Calculated properties

With PBE0-D4//rev-vdW-DF2, we obtain for solid Ir(C7H5O2)(CO)2 (C7H5O2 has SMILES O=c1cccccc1[O-]) (hypothetical molecular crystal isostructural with its rhodium counterpart, space group P21/c, 4 formula units per primitive cell) (remark: the same calculation in rev-vdW-DF2 missed its lab check on differences between like compounds) a sublimation energy excluding zero-point and thermal contributions of 111.9 kJ mol⁻¹, a sublimation enthalpy at 298 K, estimated as the static lattice energy magnitude minus 2RT of 107.0 kJ mol⁻¹ and a D4 London dispersion contribution to the sublimation energy (no vibrations) of 117.7 kJ mol⁻¹.

With DLPNO-CCSD(T)/CBS//B3LYP-D4 plus ωB97M-V/SMD solvation, we obtain for the aqueous cleavage of the Si-H bond of Si(GeH3)F2-H (a cluster model of SiGe) by OH⁻ (3 further explicit waters, etchant at 1 mol/L, associative path) (remark: this method missed its lab check; no saddle was found, so a constrained structure stands in for it) a G_rel of the Si–O bond-forming, H-transfer transition state TS1 (25 °C, zero at separated reactants) of 45.1 kJ mol⁻¹.

Calculations on an oxygen divacancy (VO–VO) in baddeleyite-type hafnium(IV) oxide (charge +1, spin 1/2, on the O site with 4 Hf at a mean 2.20 Å and the O site with 3 Hf at a mean 2.08 Å, about C1 symmetry, nucleus: Hf with 6 O at 2.03 to 2.23 Å, 5.19 Å from the atom with the most spin) with r²SCAN on HSE06 geometries (remark: hardly checked against measurements for such a metal; the orbital term is left out, and may be large; the isotropic part lacks core polarization) yield an A_iso(¹⁷⁷Hf) of 13.8 MHz and a dipolar ¹⁷⁷Hf hyperfine coupling constant T (A∥ = a_iso + 2T) of 1.86 MHz.

Calculations on the gas-phase dissociative electron attachment e⁻ + AlH(OEt) → AlH + OEt⁻ with ωB97M-V//ωB97X-D3(BJ) (remark: not checked against measurements) yield a thermochemical onset at 0 K of 1.67 eV.